Calculated properties

TaSi2 (P6_222), Ge substituting for Ta (GeTa); r²SCAN (remark: not checked against measurements); heat of solution of germanium (references: bulk Ge and bulk Ta): 5.29 eV
surface reaction MoO(CH3)Cl3* + H* ⟶ MoOCl3* + CH4* on the Mo(321) slab; r2SCAN+rVV10//rev-vdW-DF2 (remark: the same calculation in rev-vdW-DF2 missed its lab check; only an estimate, as no saddle converged; further bonds break past the saddle); barrier height from the separately adsorbed reactants: 0.93 eV
CF on clean NiAl(110), intact molecule, surface coverage 1.08 nm^-2; rev-vdW-DF2 (remark: the same calculation in r2SCAN+rVV10 missed its lab check; at best metastable, as a reacted form is lower in r2SCAN+rVV10); adsorption energy E_ads (negative = exothermic): -4.14 eV
amorphous phase of In-Ga-Zn-O with 1:1:4 cation stoichiometry, 14 O atoms (those within 4 Å of the defect) at an O vacancy holding one H (charge -1; as H on metal; the missing O was bonded to 1 In and 3 Zn; nearest metals Zn at 1.6 Å, Zn at 1.8 Å, In at 2.0 Å, Zn at 2.1 Å and Zn at 3.5 Å); r²SCAN (remark: not checked against measurements; a learned potential made the glass; it may ionize in a larger cell; metals trap two of the electrons, and in HSE06 such forms are almost never as stable as charge +1; without the cell's charged background, about 0.2 eV higher per unit of positive charge); mean O 1s ΔBE (initial state, same atoms, defective minus defect-free): 0.01 eV
gaseous SbO2F⁻, doublet, anion of: fluorodioxoantimony; ωB97X-D3(BJ); harmonic frequency 1 of 6 (lowest to highest): 213 cm-1; harmonic frequency 2 of 6 (lowest to highest): 216 cm-1; harmonic frequency 3 of 6 (lowest to highest): 230 cm-1; harmonic frequency 4 of 6 (lowest to highest): 522 cm-1; harmonic frequency 5 of 6 (lowest to highest): 718 cm-1; harmonic frequency 6 of 6 (lowest to highest): 761 cm-1
zinc blende Si0.5Ge0.5, C substituting for Si adjacent to a Si vacancy defect (CSi–VSi), an ordered alloy, charge +1, spin 1/2, about Cs symmetry, nucleus: Si with 4 Ge at 2.39 to 2.47 Å, 2.47 Å from the atom with the most spin, mean of 2 alike; HSE06 (remark: sensitive to the k-mesh; the isotropic part lacks core polarization); smallest-magnitude principal value of the ²⁹Si hyperfine tensor: -9.39 MHz; intermediate-magnitude principal value of the ²⁹Si hyperfine tensor: -11.2 MHz; largest-magnitude principal component of A(²⁹Si): -22.0 MHz
reaction SiF2Br(g) → SiF2(g) + Br(g); B2GP-PLYP-D3(BJ)//ωB97X-D3(BJ) (remark: not checked against measurements); BDE at 0 K: 1.94 eV
gaseous AlHF, name: fluorohydridoaluminium; PBE0-D3(BJ)//ωB97X-D3(BJ); ionization energy (adiabatic): 7.87 eV